As2Mg2Zn [P3m1] / DFT (r2SCAN) / atomic volume: 20.0 A^3/atom
LuTe3 [Cmcm] / r2SCAN+rVV10 / atomic volume: 29.1 A^3/atom